HSE06 on r2SCAN+rVV10 geometries predicts that layered hexagonal (held flat) ZnO with Mg on 16.7% of the cation sites (clamped to the wurtzite phase's (0001) plane at +3% biaxial strain, one quasi-random Zn40Mg8O48 cell) (remark: not checked against measurements) has a top of the valence band relative to that in the wurtzite film after aligning at the anion sites of 0.09 eV and an E<sub>CBM</sub> − E<sub>CBM</sub>(wurtzite film), aligned at the anions of 0.40 eV.